Simulation summary

| Crystal | Symmetry | Case | Method | Result | experiment |
|---|---|---|---|---|---|
| Co4Pd | #166 | (11-20) surface plane, 8.9 Å film | HSEsol | computed band gap 0.00 eV | - |
| tantalum metal | #194 | (0001) surface plane, 13.7 Å film | MS0 | computed band gap 0.00 eV | bulk Ta (Im-3m): band gap 0 eV (a metal, no gap) |
| Ga4Al3As7 | #44 | Si incorporated on the As sublattice (Si_As) (site 4 of 7), 1 in 14 | hybrid DFT (HSE06) | substitution energy 1.94 eV | - |
| MgAu2Sn | Fm-3m | (110) surface, 9.5 Å film | optB86b-vdW | work function 4.44 eV | - |